Simulation summary

When TaRhCu2 in I4/mmm is calculated with PET-MAD-S 1.6 (machine-learned potential), the bulk elastic modulus is 197 GPa. We ran MACE-MPA-0 (machine-learned potential) on LuScAs2O8 in I-4m2 and found that its bulk elastic modulus is 142 GPa. We ran MACE-MPA-0 (machine-learned potential) on MnCoIrSn in Pmmm and found that its bulk elastic modulus is 190 GPa. When Li2LuBiTe4 in P2/m is calculated with PET-OMAD-S (machine-learned potential), the bulk elastic modulus is 29 GPa. When Fr4K2IBr5 in Cm is calculated with PBEsol, the bulk elastic modulus is 12 GPa. When TaNbCS2 in C2/m is calculated with rVV10, the bulk elastic modulus is 74 GPa. We ran r²SCAN on GaAl4As2Bi3 in I-4m2 and found that its bulk elastic modulus is 54 GPa. We ran r²SCAN on NbPd2 in Immm and found that its bulk elastic modulus is 213 GPa. We ran MACE-MPA-0 (machine-learned potential) on BaLaZn3In in P3m1 and found that its bulk elastic modulus is 36 GPa. When Nb5Ge in Cmmm is calculated with PET-OMat-S (machine-learned potential), the bulk elastic modulus is 167 GPa. When Cu2Al2TeSeS2 in P1 is calculated with PBEsol, the bulk elastic modulus is 76 GPa. When YZnSi in I4_1md is calculated with SevenNet-l3i5 (machine-learned potential), the bulk elastic modulus is 85 GPa. When Sc4GaN5 in Immm is calculated with PBEsol, the bulk elastic modulus is 213 GPa. When Pt8PdAu3 in C2/m is calculated with PBEsol, the bulk elastic modulus is 246 GPa. We ran PBEsol on ordered Mg0.75Zn0.25Se in I-42m and found that its bulk elastic modulus is 51 GPa. When Pb4SSeTe2 in R3m is calculated with MACE-MPA-0 (machine-learned potential), the bulk elastic modulus is 41 GPa.